DFT results

C14 Laves phase YRe2 was studied in r2SCAN meta-GGA, where its density equals 13.75 g/cm³, its energy above competing phases equals -174 meV/atom, its cohesive energy equals 6.63 eV/atom and its states at Fermi level equals 0.71 per eV per atom.
tetragonal NdScSb (I4/mmm) was studied in r2SCAN meta-GGA, where its density equals 6.24 g/cm³, its energy above competing phases equals -51 meV/atom and its states at Fermi level equals 0.88 per eV per atom.
Within r2SCAN meta-GGA, rhombohedral Sc4Ni3Ga (R-3m) is found to have a density of 5.40 g/cm³, an energy above competing phases of 23 meV/atom, a cohesive energy of 4.61 eV/atom and a states at Fermi level of 0.53 per eV per atom.
Within r2SCAN meta-GGA, fcc calcium (Fm-3m) is found to have a density of 1.55 g/cm³, an energy above competing phases of 0 meV/atom, a cohesive energy of 2.09 eV/atom and a states at Fermi level of 1.24 per eV per atom. In experiments on Ca (Fm-3m), the density is 1550 kg/m³ (α fcc, 298 K) and the cohesive energy is 42.1 kcal/mol, or 1.83 eV per atom (0 K).
monoclinic strontium metaniobate (P2_1/c) was studied in r2SCAN meta-GGA, where its density equals 5.14 g/cm³, its energy above competing phases equals -32 meV/atom and its cohesive energy equals 6.65 eV/atom. When it is measured, the density is 5.11 g/cm³ (monoclinic, 298 K).
Within r2SCAN meta-GGA, cubic Co3CuN (Pm-3m) is found to have a density of 8.19 g/cm³, an energy above competing phases of 51 meV/atom, a cohesive energy of 4.52 eV/atom and a states at Fermi level of 0.34 per eV per atom.
Bi3ScSe6 (R-3) was studied in r2SCAN+rVV10, where its density equals 6.43 g/cm³, its energy above competing phases equals 86 meV/atom and its cohesive energy equals 3.53 eV/atom.
Within r2SCAN meta-GGA, monoclinic Au3GeP7 (P2_1/m) is found to have a density of 7.14 g/cm³, an energy above competing phases of 23 meV/atom, a cohesive energy of 3.54 eV/atom and a states at Fermi level of 0.07 per eV per atom.
dolomite-type barium titanium borate was studied in r2SCAN meta-GGA, where its density equals 4.18 g/cm³, its energy above competing phases equals -8 meV/atom and its cohesive energy equals 6.67 eV/atom.
Within r2SCAN+rVV10, MgCdTe2 (P-4m2) is found to have a density of 4.79 g/cm³, an energy above competing phases of 3 meV/atom and a cohesive energy of 2.79 eV/atom.
Within r2SCAN meta-GGA, monoclinic Mg2CrNb2O8 (C2/c) is found to have a density of 4.83 g/cm³, an energy above competing phases of 71 meV/atom and a cohesive energy of 6.06 eV/atom.
Within r2SCAN+U, monoclinic Zn3Al4Cr2O12 (C2/m) is found to have a density of 4.88 g/cm³ and an energy above competing phases of 2 meV/atom.